Simulation summary

GW (G0W0 from PBE) gives tetragonal HfO₂ (+1% uniaxial strain along [001]) a theoretical minimum direct band gap of 6.361 eV. Experiment gives unstrained HfO2 (phase not stated) a smallest direct gap of 5.9 eV.
HSE06@PBE predicts that pyrochlore Cd₂Nb₂O₇ has a theoretical minimum direct band gap of 4.066 eV.
GLLB-SC predicts that Ge₄S₂SeTe in Pm (+3% biaxial strain in the (001) plane, other dimensions held) has a theoretical minimum direct band gap of 1.389 eV.
PBE gives W₂MoO₉ in Cmmm (-2.25% uniaxial strain along [010], other dimensions held) a theoretical minimum direct band gap of 1.015 eV.
HSE06 gives B₂NP in P3m1 a theoretical minimum direct band gap of 1.810 eV.
r²SCAN predicts that an atomically thin sheet of ordered PtS₀.₅Se₁.₅ (+4.8% biaxial strain in its plane) has a theoretical minimum direct band gap of 1.203 eV.
PBEsol predicts that rhombohedral BaTiO3 in R3m (-1% biaxial strain in the (0001) plane) has a theoretical minimum direct band gap of 2.921 eV. Measurements on unstrained BaTiO3 (P4mm) find a smallest direct gap of 3.05 eV (298 K, optical absorption).
LDA gives an atomically thin sheet of GeTaVS₆ (+6% uniaxial strain in its plane, at right angles to a shortest lattice vector, other dimensions held) a theoretical minimum direct band gap of 0.274 eV.